According to PBEsol, H diffusion along the Σ11 (113)[1-10] symmetric tilt grain boundary in fcc Rh (remark: the same calculation in r2SCAN missed its lab check) has an E_seg relative to the most stable bulk Rh site (negative = bound) of -0.18 eV.